Calculated properties

Calculations on a vacancy–Zn defect pair (V_Al–Zn_Al) in AlN (charge 0, spin 1, about Cs symmetry, nucleus: Al with 4 N at 1.85 to 1.90 Å, 4.66 Å from the atom with the most spin, mean of 2 alike) with DD-PBE0 on HSE06 geometries (remark: the ground state is unsure; may be spin-contaminated; the isotropic part lacks core polarization) yield a ²⁷Al Fermi contact coupling A_iso of 14.5 MHz and a b(²⁷Al) = (A_∥ − A_iso)/2 of -0.76 MHz.
With HSE, we obtain for a Si–La defect pair (Si_Al–La_Al) in alpha-Al2O3 in R-3c (charge 0, spin 1/2, about C1 symmetry, nucleus: Al with 6 O at 1.71 to 2.05 Å, 3.91 Å from the atom with the most spin) (remark: this charge is never the stable one; the isotropic part lacks core polarization) a ²⁷Al Fermi contact coupling A_iso of 49.2 MHz and a b(²⁷Al) = (A_∥ − A_iso)/2 of 2.66 MHz.